## Rh8Au (I4/mmm), -3% (001) biaxial strain
MACE-MPA-0 (machine-learned potential) results
energy relative to the unstrained cell: 31.09 meV/atom
mean in-plane stress, positive in tension: -12.26 GPa

## Zr2W2N3 (C2/m), -0.8% uniaxial strain along [100]
PET-OMat-S (machine-learned potential) results
energy relative to the unstrained cell: 0.704 meV/atom
uniaxial stress, positive in tension: -2.271 GPa

## Ta2V3W (R-3m), +2% biaxial strain in the (11-20) plane
r2SCAN results
energy relative to the unstrained cell: 12.85 meV/atom
mean in-plane stress, positive in tension: 6.429 GPa

## C4H6AuF6N2P (Pa-3), uniaxial [110] strain of +1%
rVV10 results
remark: doubtful: the cell may not be fully relaxed
energy relative to the unstrained cell: -0.040 meV/atom

## LuNi5 (P6/mmm), uniaxial [0001] strain of +2%
HSE06 results
remark: doubtful
energy relative to the unstrained cell: 3.661 meV/atom
uniaxial stress, positive in tension: 4.237 GPa

## CaScSb2 (I4/mmm), +2.4% (001) biaxial strain
PBEsol results
remark: doubtful
energy relative to the unstrained cell: 8.359 meV/atom

## Tl2CuCl2Br2 (I4/mmm), +1% biaxial strain in the (110) plane
MACE-MPA-0 (machine-learned potential) results
energy relative to the unstrained cell: 0.507 meV/atom
mean in-plane stress, positive in tension: 0.268 GPa

## LaAlTiO5 (C2/c), +3% biaxial strain in the (001) plane, other dimensions held
PBEsol results
energy relative to the unstrained cell: 19.70 meV/atom
mean in-plane stress, positive in tension: 8.270 GPa

## ScAg2O4 (I41/a), +2% biaxial strain in the (001) plane
PBEsol results
energy relative to the unstrained cell: 6.886 meV/atom
mean in-plane stress, positive in tension: 5.017 GPa

## A15 Cr3Ge, uniaxial [111] strain of +0.5%
MACE-MPA-0 (machine-learned potential) results
energy relative to the unstrained cell: 0.287 meV/atom
uniaxial stress, positive in tension: 1.538 GPa

## TiMo2S6 (Cm), -1% (100) biaxial strain
r2SCAN+D3(BJ) results
energy relative to the unstrained cell: 1.700 meV/atom
mean in-plane stress, positive in tension: -1.427 GPa

## CdSnSeTe, sheet, -1% biaxial strain in its plane
r2SCAN results
energy relative to the unstrained cell: 1.692 meV/atom
mean in-plane stress, positive in tension: -0.484 N/m

## TiNiSi-type TiPtGe, under biaxial strain of -2.25% in the (001) plane, other dimensions fixed
PBEsol results
energy relative to the unstrained cell: 22.50 meV/atom
mean in-plane stress, positive in tension: -10.50 GPa

## CoIn8 (P-62m), under biaxial strain of +1.5% in the (0001) plane, other dimensions fixed
r2SCAN results
remark: doubtful
energy relative to the unstrained cell: 3.676 meV/atom

## Ag4Al3 (I4mm), +1.2% biaxial strain in the (001) plane
r2SCAN results
energy relative to the unstrained cell: 1.311 meV/atom
mean in-plane stress, positive in tension: 0.910 GPa

## SrZnBiF (P4/nmm), +0.5% (001) biaxial strain
r2SCAN results
energy relative to the unstrained cell: 0.309 meV/atom
mean in-plane stress, positive in tension: 0.425 GPa